Computed values

When Ag<sub>5</sub>TlSe<sub>3</sub> [P4/nbm, no. 125] is calculated with PBE, the volume is 22.6 Å³ per atom.